Calculated properties

formula	symmetry	functional	calculated E_gap [eV]
orthorhombic LiHS	#26	DFT-PBEsol	3.31